DFT results

Pd2Si in P63/mmc; TPSS; density of states within about 0.2 eV of the Fermi level 0.446 states/eV per atom
rubidium calcium manganese telluride (Rb2CaMn2Te4) in C2/m, No. 12; PET-OMat-S (machine-learned potential); bulk modulus 19 GPa
CoPt2Cu3 intermetallic in Pmmm, No. 47; r²SCAN; volume 12.8 Å³ per atom
TaPd intermetallic in R-3m, No. 166; HSE; computed band gap 0.00 eV
VRuCoGa in P4mm; mBEEF; energy of formation -0.45 eV per atom
strontium gold selenide (SrAu2Se2) in C2/c, No. 15; DFT-LDA (remark: doubtful: it includes the strain energy of another functional's geometry); energy of formation -0.71 eV per atom
CsKSn2As2 in P3m1; rSCAN; hole mass (harmonic mean over directions) 0.322 m_e
lithium magnesium iron oxide (LiMgFeO3) in Imm2, No. 44, +1.5% strain applied along the [001] axis; LMBJ; net moment 0.00 μB per atom
manganese cobalt fluoride (MnCoF6) in R-3, No. 148; WC; net moment 0.00 μB per atom
calcium cobalt osmium oxide (Ca2CoOsO6) in I4/m, No. 87; r²SCAN; volume 11.3 Å³ per atom
sodium carbonate in P6_3/mmc, No. 194, under biaxial strain of -1% in the (0001) plane; evGW@r2SCAN; computed band gap 7.21 eV
Ni5InSn2 intermetallic in R3m, No. 160, pressure: 2 GPa; DFT-LDA; density of states within about 0.2 eV of the Fermi level 0.622 states/eV per atom